(11-20) intermetallic Mg<sub>7</sub>Pd<sub>2</sub>Ag surface (P3m1), 4.6 Å film; MACE-MPA-0 (machine-learned potential); surface energy σ: 0.67 J/m²
intermetallic HfZr<sub>12</sub>Al<sub>3</sub> (P4/mmm), neutral point defect Hf<sub>Al</sub> (site 1 of 2), 32-atom cell, from the pure elements; r²SCAN+D3(BJ)-ATM; E<sub>f</sub>: 1.91 eV
intermetallic YPdSn (P-62m); r²SCAN+SOC (remark: doubtful: it includes the strain energy of another functional's geometry); ΔE<sub>f</sub>: -1.00 eV per atom
β-MoSi2 (P6222); DFT-LDA; calculated E<sub>gap</sub> (HOMO-LUMO): 0.018 eV